Simulation summary

Calculations on (2,4-dimethylpentadienyl)(ethylcyclopentadienyl)ruthenium adsorbed on a full inhibitor layer of (dimethylamino)trimethylsilane (bound by SiMe3(NMe2) + H* → SiC3H9* + C2H7N; 2.8 per nm²) on a-SiO2 with a surface OH coverage of 4.1 per nm² (A = 1.45 nm² per cell) with optB88-vdW//r2SCAN+rVV10 (remark: not checked against measurements; one patch of a glass that a learned potential made; the slab has a lower form) yield a molecular adsorption energy (negative if bound) of -0.79 eV.

Calculations on bis(acetylacetonato)dioxomolybdenum adsorbed on clean W(110) (A = 1.48 nm² per cell) with rev-vdW-DF2//r2SCAN+rVV10 (remark: this method missed its lab check on desorption; the adsorbed molecule has a nearly broken bond) yield a molecular adsorption energy (negative if bound) of -5.32 eV.